Calculated properties

gaseous Nb(NMe2)5, name: pentakis(dimethylamido)niobium | r2SCAN-D4//ωB97X-D3(BJ) (remark: not checked against measurements) | ionisation energy (vertical) 6.40 eV | adiabatic IP 5.91 eV | adiabatic EA 0.25 eV | E(neutral) − E(anion) at the anion's equilibrium geometry 0.57 eV
isolated neutral Rb–Pb atom pair, head-on approach along the lowest potential curve found, at the stated c.m. energy | scalar-relativistic CCSD(T) (remark: not checked against measurements) | distance of closest approach r0 at E = 300 eV 0.985 Å | distance of closest approach r0 at E = 1000 eV 0.729 Å | distance of closest approach r0 at E = 3000 eV 0.528 Å
Bi-substituted GaAs (F-43m, 1.56% Bi occupancy on the As site, 3.4×10²⁰ cm⁻³), neutral dopants arranged periodically, fixed undoped r2SCAN cell, without spin-orbit interaction | LAK on r2SCAN geometries (remark: not checked against measurements) | zone-folding-corrected conduction-band group velocity relative to the undoped band's, at the Fermi level that one electron per dopant would give 1 | Bloch spectral weight of the unfolded CB where EF would lie if each dopant donated one electron 99 % | proportion of conduction-band wavefunction weight on Bi sites at EF assuming one electron per dopant 0.4 % | pre-doping CB weight on the replaced atom at EF for 1 e⁻ per dopant 0.6 %
Al at the Σ13 (31-40)[0001] symmetric tilt grain boundary in hcp Ru, substituting for Ru 0.9 Å from the boundary plane, one solute atom per 0.83 nm² | r2SCAN meta-GGA (remark: this method missed its lab check) | E_seg relative to a substitutional site in bulk Ru (negative if bound) -0.53 eV
β-Si₃N₄(0001) with 6.0 NH₂/nm² and 6.0 NH/nm², band of the C-H stretch of CH3 bonded to N (the higher in wavenumber of 2 such; 2 modes per cell) at the reacting site after the step N-H* + SiMe2(NMe2)2 → N-SiMe2(NMe2)* + HNMe2, slab model with a cell area of 1.5 nm² | r2SCAN+rVV10 (remark: not checked against measurements; the product may have lower forms) | IR intensity per cell with the field normal to the surface 6.6 km/mol
In-Ga-Zn oxide (amorphous, 1:1:4 metal atomic ratio), O atom (bonded to 2 Ga and 2 Zn; 3.79 Å from the defect) at interstitial H (charge +1; as a hydroxyl; nearest metals Zn at 2.3 Å, Ga at 2.4 Å, Ga at 2.7 Å, Zn at 2.8 Å and Zn at 3.2 Å) | LAK on r2SCAN geometries (remark: such values missed their lab check; a learned potential made the glass; includes a lasting rearrangement of the glass) | ¹⁷O quadrupolar coupling constant C_Q 3.40 MHz
HfO₂ (hafnium oxide) [Pca2₁], Crᵢ migration, path: the lowest for long-range travel along one line, charge +3 | HSE06 hybrid DFT (remark: the supercell may bias an open shell's anisotropy; not checked against measurements) | strain derivative of the migration barrier for biaxial strain in the (001) plane (tensile positive) 98 meV/% | strain sensitivity of the diffusion (migration) barrier, ∂Em/∂ε, uniaxial stress along [100], tension positive 83 meV/%
Ge(111) terminated by one H atom per outermost Ge atom, reaction Ge-H* + HfCl4 → Ge-HfCl3* + HCl (ligand exchange on a hydrogen-ended surface), 1.25 nm² simulation cell | transition-state theory on rev-vdW-DF2//r2SCAN+rVV10 (remark: not checked against measurements) | log10(k/s⁻¹) from the adsorbed state at 300 °C -1.7 | log10(k/s⁻¹) from the adsorbed state at 400 °C 0.4